Simulation summary

amorphous SiO2 with 4.1 OH per nm², reaction OH* + EtSH → SEt* + H2O (surface group's replacement), 1.45 nm² cell by transition-state theory on HSE06-D3(BJ)//r2SCAN+rVV10 (remark: not checked against measurements; one patch of a glass that a learned potential made) => log₁₀ of the first-order rate constant for reaction from the adsorbed state, in s⁻¹, at 300 °C -4.7, log₁₀ of the first-order rate constant for reaction from the adsorbed state, in s⁻¹, at 400 °C -2.3
hydroxylated monoclinic HfO2 (-111) facet with 2.3 terminal OH and 2.3 μ-OH groups per nm², surface Hf atom (bonded to 6 O, and to Xe of the adsorbate; 1.9 Å below the adsorbate-free surface's top heavy atom) beside reacted XeF2 (split into Xe (on Hf) and 2 × F (on Hf)), coverage 0.76 × 10¹⁴ cm⁻² by r2SCAN ΔSCF on r2SCAN+rVV10 geometries (remark: its lab check passed, but had no case like this; its calibration, in a metal, may not carry over; other products may be lower; less sure for a transition metal in a compound) => Hf 4f7/2 XPS peak position on a binding-energy scale zeroed at the adsorbate-free surface's vacuum level and calibrated with one measured line 21.39 eV
β-Si3N4(0001) with 6.0 Cl and 6.0 NH per nm², band of the bend of NH bonded to two Si (mixed with the antisymmetric Si-N stretch of NH bonded to two Si; 9 modes per cell), 1.5 nm² surface cell by rev-vdW-DF2 (remark: such values missed their lab check in r2SCAN+rVV10) => harmonic band position averaged over modes with intensities as weights 1157 cm-1
EtNH2 adsorbed on hydroxylated anatase TiO2(001), with 4.7 terminal OH per nm², coverage 0.78 per nm², intact by r2SCAN+rVV10 (remark: not checked against measurements; the real surface's reconstruction is left out; at best metastable, as a reacted form is lower in r2SCAN+rVV10) => E_slab+ads − E_slab − E_ads,free -1.13 eV
gaseous GaF3(C2H4), name: (ethylene)trifluorogallium by binary-encounter-Bethe (BEB) theory on Hartree-Fock orbitals with an ωB97M-V threshold (remark: not checked against measurements) => total EI cross section (15 eV) 0.199 Å², total EI cross section (20 eV) 1.39 Å², total EI cross section (30 eV) 4.42 Å², total EI cross section (50 eV) 7.71 Å², total EI cross section (70 eV) 9.02 Å², total EI cross section (100 eV) 9.55 Å²
trigonal tantalum heminitride (P-3m1), Si randomly substituted for Ta, Ta-site fraction 18%, overall site fraction 12.1/100 by PBEsol (remark: the lattice partly rebuilt itself on relaxing; a cell changed shape, which a film might not allow) => typical nearest-neighbour Si–Si separation 2.69 Å, typical separation of Si from its nearest N neighbour 2.10 Å, typical separation of Si from its nearest Ta neighbour 2.59 Å, typical nearest-neighbour N–N separation 2.87 Å, typical separation of N from its nearest Ta neighbour 2.12 Å, typical nearest-neighbour Ta–Ta separation 2.91 Å
an isolated pair of neutral He and Ar atoms, lowest electronic state found, head-on collision, by centre-of-mass energy by scalar-relativistic LDA (remark: the same calculation in r2SCAN missed its lab check on noble gases' repulsion below 80 eV) => closest-approach distance at 1000 eV 0.1904 Å, closest-approach distance at 3000 eV 0.0963 Å
bare Cu(111), ordered monolayer of the phosphonic acid C11H25O3P (R-PO(OH)2 → RPO3H* + ½ H2, R = undecyl), 4.55 molecules per nm², 1 per cell by r2SCAN+rVV10 on rev-vdW-DF2 geometries (remark: this kind of calculation missed its lab check; such changes were mostly too negative) => work-function modification Δϕ due to the coating -1.09 eV
the reaction SiBr2Cl* → SiBrCl* + Br* on Si-terminated tetragonal WSi2(112) by r2SCAN+rVV10//rev-vdW-DF2 (remark: the same calculation in rev-vdW-DF2 missed its lab check) => activation energy (E_a) relative to the adsorbed reactant state 0.14 eV
ligand-exchange pathway from Al(CH3)2Cl + BH3 to AlH(CH3)2 + BH2Cl in the gas phase by collision-limit rate theory on CCSD(T)//ωB97X-D3(BJ) (remark: not checked against measurements; no saddle was found, and the real rate may be far lower) => log10 of the upper-bound bimolecular rate constant in cm³/(molecule·s) at 100 °C (high-pressure limit) -19.2, log10 of the upper-bound bimolecular rate constant in cm³/(molecule·s) at 200 °C (high-pressure limit) -16.9, log10 of the upper-bound bimolecular rate constant in cm³/(molecule·s) at 300 °C (high-pressure limit) -15.4, log10 of the upper-bound bimolecular rate constant in cm³/(molecule·s) at 400 °C (high-pressure limit) -14.3
wurtzite GaN with Be on 12.5% of the cation sites and Hf on 12.5% of the cation sites, stress-free, one quasi-random Ga36Be6Hf6N48 cell, single domain by HSE06 (remark: the same calculation in r2SCAN+rVV10 missed its lab check) => piezoelectric strain coefficient d33 9.2 pm/V, piezoelectric strain coefficient d31 -3.6 pm/V, piezoelectric strain coefficient d15 -2.2 pm/V, effective thin-film piezoelectric constant d33,f, clamped in plane, along c 6.21 pm/V
amorphous multicomponent oxide with In, Ga and Zn cations in a mole ratio of 1:3:6, O atom (neighbours Zn at 1.91 Å (which has 3 O), Ga at 1.93 Å (4 O), Zn at 1.99 Å (4 O), Zn at 2.17 Å (4 O); 2.67 Å from the defect) at an O vacancy (charge 0; the missing O was bonded to 1 Ga and 3 Zn; nearest metals Zn at 1.5 Å, Ga at 1.5 Å, Zn at 2.0 Å, Zn at 2.3 Å and Zn at 3.4 Å), convolved with a 1 eV broadening function, energies calibrated on the observed peak of ZnO by r2SCAN with half a core hole (remark: not checked against measurements; a learned potential made the glass) => O K-edge absorption cross section at the 1st of 5 peaks 0.90 Mb, σ_peak (O K-edge, 2nd of 5 peaks) 0.94 Mb, O K-edge XAS peak height (absolute cross section, 3rd of 5 peaks) 0.95 Mb, O K-edge XAS peak cross-section (peak 4 of 5) 0.81 Mb, O K-edge XAS peak cross-section (peak 5 of 5) 0.80 Mb